First-principles data

When AlCl3 (C2/m) is measured, the formation enthalpy is -705.8 kJ/mol (298 K).
Q: What does BEEF-vdW, with its ensemble's spread give for aluminum trichloride (C2/m)?
A: The ΔEf is -1.6 eV/atom.